[HSE06 on r2SCAN geometries] amorphous InGaZnO4 (cooled at 270 K/ps), Ga atom (bonded to 4 O; 3.62 Å from the defect) at an O vacancy holding one H (charge +1; as H on metal; the missing O was bonded to 2 In and 2 Ga; nearest metals Ga at 1.8 Å, In at 2.1 Å, Ga at 2.3 Å, In at 2.5 Å and In at 3.6 Å) (remark: such values missed their lab check; a learned potential made the glass): gallium-71 quadrupolar coupling C_Q = 19.3 MHz